Computed values

Within RPBE, Cd3Pb3SSe2Te3 (Cm) is found to have a formation energy of -0.44 eV atom⁻¹.

Within SevenNet-l3i5 (machine-learned potential), a (110) slab of ReRuTa2 (Fm-3m) (4.5 Å thick film) is found to have a surface energy per unit area of 1.98 J/m2.

Within HSEsol, a (110) slab of O2Sn (thickness ≈ 7 Å, Hf substituted for the outermost Sn) is found to have a theoretical direct band gap of 3.118 eV.

A (100) slab of alpha-H2Yb (11.3 Å thick film) was studied in DFT (PBEsol), where its surface energy per unit area equals 0.83 J/m2.

Co2Ni8PdPt (Pm) was studied in EAM (force field), where its Debye temperature ΘD from the average sound velocity equals 370.8 K.

A germanium-for-indium substitution in GaHgInTe4 (I-4) (1 out of 5) was studied in DFT (PBE) (remark: doubtful), where its substitution energy E_sub equals 1.08 eV.

A (100) slab of Mo4Re (C2/m) (6.4 Å thick film) was studied in DFT (PBEsol), where its nearest-neighbor distance averaged over all atoms equals 2.576 Å, its distance between the top and bottom atomic planes of the slab equals 4.793 Å and its smallest interatomic separation equals 2.536 Å.

Within HSE06@PBE, ordered Si0.5Ge0.5O2 (C2221) is found to have a theoretical energy gap of 6.32 eV.

A neutral titanium-on-aluminum antisite defect (next to 8 Al and 4 Ti) in HfGa2-type Al2Ti (Al-rich limit, 24-atom supercell) was studied in DFT (LDA) (remark: doubtful: it includes the strain energy of another functional's geometry), where its E_form equals 1.90 eV.

An aluminum-for-germanium substitution (site 1 of 3) in ordered Ge1.5Sn1.5N4 (Pm) (1 out of 6) was studied in DFT (PBEsol) (remark: doubtful), where its M_tot per cell equals 0.249 μB and its maximum spin magnetic moment on a single atom equals 0.151 μB.

Pb2HfSnO6 (P4mm) was studied in LAK, where its theoretical energy gap equals 3.08 eV.

Within PBE0@PBE, a (11-20) slab of LiNbO3-type LiO3Ta (10.3 Å thick film) is found to have an electron affinity (EA) of 2.34 eV.